gaseous MgCp(CF3)⁻ (doublet, anion of: (cyclopentadienyl)(trifluoromethyl)magnesium) was studied in ωB97X-D3(BJ), where its net Hirshfeld charge on the Mg atom equals 0.11 e, its Hirshfeld charge of the cyclopentadienyl ligand equals -0.54 e, its Hirshfeld charge q(CF₃) equals -0.56 e, its Hirshfeld spin population ρ_spin(Mg) equals 0.76, its Hirshfeld spin population of the cyclopentadienyl (Cp) group equals 0.14 and its Hirshfeld spin population on the CF3 ligand equals 0.09.